DFT results

MoZnBa2O6 (space group #225) by PBE => atomic volume 14 Å³ per atom
CoSb3 (space group Im-3) by WC => theoretical minimum direct band gap 0.159 eV [lab value: band gap 0.23 eV (skutterudite)]